aluminum nitride, vacancy–Hf defect pair (V(N)–Hf(Al)), charge 0, spin 1, about Cs symmetry, nucleus: Al with 4 N at 1.89 to 1.93 Å, 4.82 Å from the atom with the most spin | r²SCAN on HSE06 geometries (remark: the isotropic part lacks core polarization) | ²⁷Al Fermi contact coupling A_iso: 6.77 MHz | ²⁷Al anisotropic hyperfine constant b (A∥ = a + 2b): 0.65 MHz
sapphire (aluminum oxide), Zr–Ca defect pair (Zr(Al)–Ca(Al)), charge +2, spin 1, about C1 symmetry, nucleus: Al with 6 O at 1.80 to 2.03 Å, 1.97 Å from the atom with the most spin, mean of 2 alike | DD-PBE0 on HSE06 geometries (remark: the isotropic part lacks core polarization) | ²⁷Al Fermi contact coupling A_iso: -8.64 MHz | ²⁷Al anisotropic hyperfine constant b (A∥ = a + 2b): -0.29 MHz